Computed values

NaInSeS in R3m by HSE06 -> calculated minimum direct band gap 2.26 eV